Computed values

N adatom on Ru(0001) precovered with 9.8 O atoms per nm², 1.02 nm² surface supercell; rev-vdW-DF2 (remark: this method missed its lab check on clean surfaces); formation energy referenced to gas-phase NH₃ and H₂: 0.91 eV; weakening of adsorption relative to the clean surface (positive if weaker): 1.28 eV
TiSi (titanium monosilicide) in No. 62, Si lattice sites left vacant at random, 6% Si-site defects, equivalent to 3.1 in every 100 lattice sites, spins initialized ferromagnetically; PBEsol (remark: relaxed without spin); mean absolute local magnetic moment: 0.00 Bohr magnetons; largest absolute magnetic moment on any atom: 0.10 Bohr magnetons
SiC (carborundum) in No. 216, Na_i at the Si-terminated core of the 90° Shockley partial, Burgers vector 1/6⟨112⟩, line along ⟨110⟩, glide plane (111), core structure: glide set, with the double-period reconstruction, one defect per 12.3 Å of line; HSE06 on r²SCAN geometries (remark: the same calculation in r2SCAN missed its lab check in Si); defect–dislocation binding energy at E_F = E_V + 0.64 eV, positive for attraction: 3.17 eV; defect–dislocation binding energy at E_F = E_V + 2.23 eV, positive for attraction: 3.17 eV
amorphous In-Zn-O with In:Zn = 1:1, In atom (with a share of the trapped electrons; neighbours O at 2.08, 2.09 and 2.10 Å; nearest metal Zn at 2.60 Å; 1.22 Å from the defect) at an O vacancy (charge 0; the missing O was bonded to 1 In and 2 Zn; nearest metals In at 1.2 Å, Zn at 1.8 Å, Zn at 1.8 Å, In at 3.4 Å and Zn at 3.5 Å); LAK on r²SCAN geometries (remark: such values missed their lab check, which had only other elements; a learned potential made the glass); quadrupole coupling constant C_Q of ¹¹⁵In: 93 MHz; quadrupolar asymmetry parameter η_Q: 0.66
gas-phase oxidative addition Rh(EtCp) + SiH2Cl2 → RhH(SiHCl2)(EtCp); PW6B95-D3(BJ)//ωB97X-D3(BJ) (remark: the same calculation in ωB97M-V missed its lab check on transition metals' reaction enthalpies; a species has a lower, rearranged form; an atom bridges the metal and another atom in the product); ΔH_r(T = 298 K): -216.2 kJ mol⁻¹
a-Al₂O₃/a-InGaZn₄O₇ stack, O atom (bonded to 1 H at 0.99 Å and 2 Al at 1.78 to 1.85 Å; bonded to the added H; 2.4 Å into the amorphous Al2O3 from the interface) at an O vacancy with added H (charge +3; 2.6 Å into the amorphous Al2O3 from the interface) in a stack; r²SCAN ΔSCF on HSE06 geometries (remark: atoms' shifts narrowly missed their lab check; one small model of the interface; includes a wider rearrangement of the stack; atoms move off their sites; the passivant doesn't stay bonded at the defect); ΔBE (O 1s, same atom, with defect minus without): 2.46 eV
near-interfacial V_O (F added) in Al₂O₃/Ge(001), d = 0.4 Å from interface 1 (upper Ge(001)/a-Al₂O₃ interface) into amorphous Al₂O₃; HISS (remark: one site in one model; one charge is only metastable; includes a wider rearrangement of the stack; its depth differs with its charge; the same calculation in HSE06 missed its lab check); trap energy E_T − E_V for the -1/-2 transition, referenced to the Ge valence band: 1.29 eV; trap energy E_T − E_V for the -1/-3 transition, referenced to the Ge valence band: 1.15 eV
α-quartz SiO2(10-10) with 7.6 vicinal silanols per nm², band of the O-H stretch of hydrogen-bonded OH bonded to Si (the higher in wavenumber of 2 such; one mode per cell) at the reacting site after the step O-H* + HfCl4 → O-HfCl3* + HCl, 1.3 nm² cell; PBEsol (remark: the product may have lower forms); average length of the stretching bonds: 0.991 angstrom